DD-RSH-CAM run on 4H-SiC, carbon-site iodine (I_{C}), 2b site, CN = 4 (Si), d_avg = 1.88 Å (remark: this charge state isn't settled) finished: minimum I–Si interatomic distance in charge state 0 = 2.41 Å, I dopant offset from the lattice site at q = 0 = 0.07 Å, minimum I–Si interatomic distance in charge state -1 = 2.40 Å, I dopant offset from the lattice site at q = -1 = 0.12 Å